Calculations on one Ti atom on suspended single-layer h-BN with a double vacancy with HSE06+rVV10 on r²SCAN+rVV10 geometries (remark: not checked against measurements; leaving the opening costs more) yield an energy barrier for passing through the monolayer from the landing site of 0.64 eV.
With r²SCAN+rVV10, we obtain for Pd on free-standing 1L h-BN with an H-passivated single-ring hexavacancy, one H on each of its 6 edge atoms (remark: not checked against measurements; leaving the opening costs more) an energy barrier for passing through the monolayer from the landing site of 0.02 eV.
With HSE06+rVV10 on r²SCAN+rVV10 geometries, we obtain for In single atom + V_Te(top) + V_Te(bottom), same column, in free-standing 1H-MoTe<sub>2</sub> monolayer (remark: not checked against measurements; the top is a crossing of two electronic states; assumes that the spin changes freely; leaving the opening costs more) an energy barrier for passing through the monolayer from the landing site of 0.47 eV and a permeation barrier across the sheet, referenced to the lowest-energy site of 1.25 eV.
Calculations on isolated Mn atom on a suspended pristine 1T-TiS<sub>2</sub> monolayer with r²SCAN+rVV10 (remark: not checked against measurements) yield an energy barrier for passing through the monolayer from the landing site of 2.37 eV.
Calculations on single Cs atom on freestanding 1H-MoS<sub>2</sub> monolayer with one S vacancy in the top S layer with rev-vdW-DF2 on r²SCAN+rVV10 geometries (remark: not checked against measurements) yield an E<sub>a</sub> for penetration of the sheet from above, from the landing site of 11.53 eV and an out-of-plane diffusion barrier across the sheet from the bottom side, from the landing site of 11.17 eV.
Calculations on one Sb atom on free-standing pristine monolayer 1H-WSe2 with RPBE on r²SCAN+rVV10 geometries (remark: not checked against measurements; assumes that the spin changes freely) yield an energy barrier for passing through the monolayer from the landing site of 5.74 eV.
Calculations on a single In adatom on free-standing monolayer h-BN with one B monovacancy under 2% biaxial tensile strain with RPBE on r²SCAN+rVV10 geometries (remark: not checked against measurements) yield an energy barrier for passing through the monolayer from the landing site of 0.93 eV.
With RPBE on r²SCAN+rVV10 geometries, we obtain for one Ti atom on free-standing pristine monolayer 1H-MoS2, at 4% biaxial tension (remark: not checked against measurements; may not be converged; assumes that the spin changes freely) an energy barrier for passing through the monolayer from the landing site of 0.85 eV.